Task: estimate the DD-r²SCANH with spin-orbit coupling result for cadmium hydroxide bromide (Cd(OH)Br) (No. 12).
Answer: excess of the least direct gap over the band gap by DD-r2SCANH 0.24 eV

Q: What does DD-r²SCANH with spin-orbit coupling give for Ba2LaGaO5 (No. 40)?
A: The excess of the least direct gap over the band gap by DD-r2SCANH is 0.11 eV.

Q: What does DD-r²SCANH with spin-orbit coupling give for Zn4P2Se (No. 119)?
A: The excess of the least direct gap over the band gap by DD-r2SCANH is 0.00 eV.

Task: estimate the DD-r²SCANH with spin-orbit coupling result for KBaNbO4 (Cmc21).
Answer: excess of the least direct gap over the band gap by DD-r2SCANH 0.00 eV

Q: What does DD-r²SCANH with spin-orbit coupling give for AgAlSeS (No. 156)?
A: The excess of the least direct gap over the band gap by DD-r2SCANH is 0.05 eV.

Q: What does DD-r²SCANH with spin-orbit coupling give for BiPaO4 (No. 141)?
A: The excess of the least direct gap over the band gap by DD-r2SCANH is 0.13 eV.

Task: estimate the DD-r²SCANH with spin-orbit coupling result for chalcopyrite lithium gallium ditelluride.
Answer: excess of the least direct gap over the band gap by DD-r2SCANH 0.19 eV

Task: estimate the DD-r²SCANH result for HoO(IO3) (No. 29) (remark: 4f levels left out).
Answer: excess of the least direct gap over the band gap by DD-r2SCANH 0.18 eV

Q: What does DD-r²SCANH with spin-orbit coupling give for zinc dinitrate (Zn(NO3)2) (No. 205)?
A: The excess of the least direct gap over the band gap by DD-r2SCANH is 0.06 eV.

Task: estimate the DD-r²SCANH with spin-orbit coupling result for ThHgSbP (P3m1).
Answer: excess of the least direct gap over the band gap by DD-r2SCANH 0.74 eV

Q: What does DD-r²SCANH with spin-orbit coupling give for Li5PaO5 (No. 12)?
A: The excess of the least direct gap over the band gap by DD-r2SCANH is 0.00 eV.

Task: estimate the DD-r²SCANH with spin-orbit coupling result for double perovskite Ba2MgTeO6.
Answer: excess of the least direct gap over the band gap by DD-r2SCANH 0.00 eV

Q: What does DD-r²SCANH give for dimagnesium titanate (Mg2TiO4) (No. 74)?
A: The excess of the least direct gap over the band gap by DD-r2SCANH is 0.01 eV.

Q: What does DD-r²SCANH with spin-orbit coupling give for PtTiO4 (No. 109)?
A: The excess of the least direct gap over the band gap by DD-r2SCANH is 0.04 eV.

Q: What does DD-r²SCANH with spin-orbit coupling give for KBaScH6 (No. 216)?
A: The excess of the least direct gap over the band gap by DD-r2SCANH is 0.12 eV.

Q: What does DD-r²SCANH with spin-orbit coupling give for BiCdO3 (R3)?
A: The excess of the least direct gap over the band gap by DD-r2SCANH is 0.32 eV.

Q: What does DD-r²SCANH with spin-orbit coupling give for CaZn(SCN)4 (No. 82)?
A: The excess of the least direct gap over the band gap by DD-r2SCANH is 0.32 eV.

Task: estimate the DD-r²SCANH with spin-orbit coupling result for Ruddlesden-Popper distrontium titanate (No. 139).
Answer: excess of the least direct gap over the band gap by DD-r2SCANH 0.15 eV

Task: estimate the DD-r²SCANH with spin-orbit coupling result for AgAlS2 (P-4m2).
Answer: excess of the least direct gap over the band gap by DD-r2SCANH 0.00 eV

Q: What does DD-r²SCANH with spin-orbit coupling give for spinel CdRh2O4?
A: The excess of the least direct gap over the band gap by DD-r2SCANH is 0.00 eV.

Task: estimate the DD-r²SCANH result for KPO3 (Pnma).
Answer: excess of the least direct gap over the band gap by DD-r2SCANH 0.00 eV

Task: estimate the DD-r²SCANH with spin-orbit coupling result for 6H-Ba3SrTa2O9.
Answer: excess of the least direct gap over the band gap by DD-r2SCANH 0.04 eV

Task: estimate the DD-r²SCANH with spin-orbit coupling result for SrBeO2 (No. 167).
Answer: excess of the least direct gap over the band gap by DD-r2SCANH 0.00 eV

Task: estimate the DD-r²SCANH with spin-orbit coupling result for K3Cu3N2 (No. 166).
Answer: excess of the least direct gap over the band gap by DD-r2SCANH 0.10 eV

Q: What does DD-r²SCANH with spin-orbit coupling give for NaSn2Cl5 (No. 140)?
A: The excess of the least direct gap over the band gap by DD-r2SCANH is 0.05 eV.

Q: What does DD-r²SCANH with spin-orbit coupling give for LiLuS2 (No. 166)?
A: The excess of the least direct gap over the band gap by DD-r2SCANH is 1.25 eV.

Task: estimate the DD-r²SCANH with spin-orbit coupling result for Ba4H4ICl3 (No. 99).
Answer: excess of the least direct gap over the band gap by DD-r2SCANH 0.00 eV

Q: What does DD-r²SCANH with spin-orbit coupling give for diindium trisulfide (In2S3) (No. 109)?
A: The excess of the least direct gap over the band gap by DD-r2SCANH is 0.00 eV.

Task: estimate the DD-r²SCANH with spin-orbit coupling result for Tl3OCl (P63/mmc).
Answer: excess of the least direct gap over the band gap by DD-r2SCANH 0.00 eV

Q: What does DD-r²SCANH with spin-orbit coupling give for Pb2ZnO2I2 (No. 12)?
A: The excess of the least direct gap over the band gap by DD-r2SCANH is 0.05 eV.

Q: What does DD-r²SCANH with spin-orbit coupling give for chalcopyrite copper aluminium ditelluride?
A: The excess of the least direct gap over the band gap by DD-r2SCANH is 0.00 eV.

Q: What does DD-r²SCANH with spin-orbit coupling give for Ba2AuSb (No. 225)?
A: The excess of the least direct gap over the band gap by DD-r2SCANH is 0.17 eV.